crystal	symmetry	system	method	remark	result
reaction of HCl with Si(OSiH3)F2–OSiH3 (model compound for SiO2) that cleaves the Si–O linkage in aqueous solution	-	associative route in 1 M pre-associated etchant with 3 extra explicit solvent waters	LC-ωPBE-D3(BJ)/SMD//B3LYP-D4	this method missed its lab check	ΔG(separated reactants → reactant complex) at 25 °C 23.7 kJ mol⁻¹; relative Gibbs energy of TS1 (Si-O formation, 25 °C, separated reactants taken as zero) 62.0 kJ mol⁻¹; ΔG(INT1, adduct) at 25 °C relative to separated reactants 53.8 kJ mol⁻¹; ΔG‡ of TS2 (Si–Cl bond making with H transfer, 25 °C) measured from the separated reactants 88.9 kJ mol⁻¹; Gibbs energy ΔG of the 2nd intermediate (addition complex) relative to the infinitely separated reactants at 25 °C 75.1 kJ mol⁻¹; ΔG(separated reactants → Si-O cleavage TS3) at 25 °C 93.5 kJ mol⁻¹
25% Zr-substituted polar orthorhombic HfO2 (Pca21) with layer-by-layer dopant filling of adjacent cation planes normal to b	-	Hf24Zr8O64 supercell, zero stress	r2SCAN+rVV10	-	average Bader charge of Zr 2.69 e; average Bader charge of Hf 2.73 e; average Bader charge of O -1.36 e
α-quartz SiO2	P3221	C on Si's site next to Ga on Si's site, charge 0, C1 symmetry, local vibrational mode: the highest of 2, mainly a stretch of O-C	r2SCAN	-	fraction of the mode's kinetic energy localized on the defect's C atom 0.67; fraction of the mode's kinetic energy on one O atom 1.24 Å from the defect C atom 0.29; vibration angle of the defect's C atom with respect to the c-axis 51 °
monoclinic hafnia	-	interstitial B (B_i), spin magnetic moments of 0 and 1 μB in charge states +1 and 0, respectively	HSE06	one charge is never the lowest (negative U); from an extrapolated curve; such values missed their lab check	relaxation energy in charge state 0, from the equilibrium geometry of charge state +1 0.95 eV; S_HR in charge state 0, from the geometry of charge state +1 22
one Au atom on free-standing monolayer 1H-MoS2 with a 21.8° tilt boundary of pentagons and heptagons, with S-S bonds	-	where it lands, in a periodic sheet of 120 atoms	r2SCAN+rVV10	the cell has a second, opposite boundary; the spin state depends on the k-mesh	HOMO energy referenced to vacuum at the atom-bearing face -5.26 eV; LUMO energy relative to the vacuum level on the atom's side -5.20 eV
CF3/cubic TaN(100) adsorption system (bare surface, distorted)	-	coverage 0.65 × 10¹⁴ cm⁻², molecular state	r2SCAN+rVV10	the thin slab distorts; the surface is metastable, as it has a lower form; at best metastable, as a reacted form is lower in r2SCAN+rVV10; a bond of the surface opens	slab deformation energy 1.95 eV; distortion energy of the adsorbate, E_dist,ads 1.54 eV; interaction energy of the deformed adsorbate and surface -6.06 eV; E_c^nl contribution to E_ads -0.26 eV; adsorption-induced change in zero-point energy 0.03 eV; highest adsorbate harmonic frequency 1409 1/cm
gas-phase dissociation Si(NMe2)(OMe)⁺ → Si(NMe2)⁺ + OCH3	-	-	ωB97M-V//ωB97X-D3(BJ)	not checked against measurements	ΔE of dissociation at 0 K 2.72 eV
bare RuAl(110)	-	surface Ru atom (bonded to 6 Al and 4 Ru, and to Si of the adsorbate; 0.1 Å below the adsorbate-free surface's top heavy atom) beside intact adsorbed SiF4, coverage 1.00 per nm²	PBEsol ΔSCF on r2SCAN+rVV10 geometries	its lab check passed, but had no case like this; partly dissociated, with a bond stretched by over 18%; at best metastable, as a reacted form is lower	Ru 3d5/2 CLS relative to the substrate component 0.08 eV
gaseous Ir(CH3)(CO)4	-	-	ωB97X-D3(BJ)	-	net dipole moment 0.53 D
silicon	-	Ga at a substitutional site neighboring Bi at a substitutional site (GaSi–BiSi), charge 0, atom: Si with 3 Si at 2.34 Å and 1 Ga at 2.36 Å, 2.4 Å from the defect	HSE06 ΔSCF on r2SCAN geometries	such values missed their lab check; one k-point can split like atoms by about 0.3 eV; the frozen core may make Si's shifts 10 to 20% too large	Si 2p core-level shift relative to the perfect crystal -0.38 eV
reaction AlCpI* → Al(Cp)* + I* on Al-terminated Al3Ti(110)	-	-	optB88-vdW//rev-vdW-DF2	this method puts whole depositions too far uphill	ΔE_rxn (species adsorbed separately) 0.12 eV
gas-phase ion-pair formation e⁻ + CH3CO → CH2=C=O⁺ + H⁻ + e⁻	-	parent molecule: acetyl radical	ωB97M-V//ωB97X-D3(BJ)	not checked against measurements	thermodynamic threshold energy at 0 K 10.54 eV
ZrO2 (amorphous)	-	one Kr atom, most stable site in a single supercell, center 2.2 Å from the nearest unperturbed host atom, shortest guest–host distance d(Kr–O) = 2.64 Å, static	r2SCAN+rVV10	a learned potential made the glass	Bader atomic charge Q(Kr) 0.01 e; largest shift in position of a host atom 0.46 Å; ΔE_strain of the amorphous host 0.60 eV
gaseous B(CH2Ph)Cl2	-	name: (benzyl)dichloroborane	ωB97M-V//ωB97X-D3(BJ)	not checked against measurements	EA_ad 0.22 eV; VDE (anion) 1.17 eV
single gas-phase pair of neutral Ge and La atoms	-	classical trajectories on the repulsive branch of the lowest potential curve found, at the stated c.m. energy	scalar-relativistic CCSD(T)	not checked against measurements; less sure, as one determinant describes the pair poorly	diffusion cross-section Q⁽¹⁾ at E = 100 eV 5.10 Å²; diffusion cross-section Q⁽¹⁾ at E = 300 eV 3.13 Å²; diffusion cross-section Q⁽¹⁾ at E = 1000 eV 1.72 Å²; diffusion cross-section Q⁽¹⁾ at E = 3000 eV 0.904 Å²
iridium	Fm-3m, No. 225	vacancy-mediated migration of Hf, occupying the Ir lattice site, associated with a missing Ir atom	r2SCAN	-	Bader charge of Hf in the lowest-energy configuration 1.88 e; m_Hf, lowest-energy state 0.0 μ_B; ΔV_rel (ground state) -0.4 Å^3; shortest Hf–Ir interatomic distance in the most stable configuration 2.69 Å